DFT results

CaPd6Sn4 [P-6m2] by r2SCAN meta-GGA → atomic volume 19.2 Å³ per atom